Simulation summary

Task: estimate the DFT (r2SCAN) result for hcp Ru(0001) on both sides of 3.5 S atoms per nm² (bottom-to-top order, close-packed directions parallel) (remark: an idealized interface).
Answer: net Bader charge per area of the S -2.1 e/nm²